Calculated properties

Crystal, Space group, System, Functional, Formation energy [eV]
TiPt2Zn, Fm-3m, "neutral Zn vacancy, Zn-rich", DFT-r2SCAN, 1.46
Cu3Au-type Pt3Zn, -, "neutral vacant zinc site (Va_Zn), Zn-rich chemical potentials", DFT-r2SCAN, 2.12
Bi2CaKO6, Pmc21, "neutral vacant oxygen site (Va_O), O-rich chemical potentials", DFT-PBEsol, 0.81
RbCoO2, I-42d, "neutral O vacancy, O-rich", r²SCAN+U, 2.46
AlBa2O6Ta, Fm-3m, "neutral vacant oxygen site (Va_O), O-rich chemical potentials", DFT-r2SCAN, 7.00